First-principles data

Formula & Space group & System & Method & Remark & Result \\
\hline
W3VTi2N6 & Imm2 & - & DFT (r2SCAN) & - & ΔE_mix vs. Imm2 VWN2 and Imm2 TiWN2 -6.017 meV per atom \\
MnHfBe24 & C2/m & neutral v(Be) defect (site 1 of 10), 26-atom host supercell & AM05 & - & density of states within about 0.4 eV of the Fermi energy 0.253 states/eV per atom; spin polarization near EF 2.16 %; net spin magnetisation per cell 2.507 μB; maximum local spin moment 2.534 μB \\
ordered GeTe0.5S0.5Se & - & neutral Te(S) defect in a sheet, 36-atom host supercell & DFT-PBE & - & workfunction 5.24 eV \\
SnZrGe2O8 & C222 & - & vdW-DF-C09 & - & ΔHf -2.16 eV/atom \\
MoTaN & P4/nmm & (100) face, 6.2 Å thick layer & DFT-PBE & - & density of states within about 0.2 eV of the Fermi energy 0.716 states/eV per atom \\
CdZnSnGeO6 & R3 & - & DFT-PBE & - & B0 85 GPa \\
hexagonal La2O3 & P-3m1 & P substituting for O (6-fold site), under +1.5% of biaxial strain in the (0001) plane, 1 in 18 & PBE+D3 & - & net spin magnetisation per cell 1 μB; maximum local spin moment 0.666 μB \\
tetragonal gadolinium dicarbide & - & (110) face, 10.4 Å thick layer & r2SCAN+rVV10 & not the ground state & workfunction 2.58 eV \\